DFT results

Within HSE06 ΔSCF on r²SCAN+rVV10 geometries, a surface P atom (bonded to In, and to F and Cl of the adsorbate; 1.8 Å above the adsorbate-free surface's top heavy atom) beside reacted ClF3 (split into Cl (on In and P), 2 × F (on In) and F (on P)) on clean InP(110) (coverage 0.68 × 10¹⁴ cm⁻²) (remark: its lab check passed, but had no case like this; other products may be lower; less sure, as electrons probably drifted into a level that the hole pulls down) is found to have a P 2p3/2 core-level binding energy (CLBE, from the surface's pre-adsorption vacuum level, aligned to one measured peak) of 136.72 eV and a ΔEB(P 2p3/2) relative to the substrate line of 3.38 eV.